DFT results

WS2O (P6/mmm) by PBEsol (remark: doubtful: the cell and its end members may not have kept one structure) -> energy of mixing from WO3 and WS3 in the P6/mmm structure 1.515 meV/atom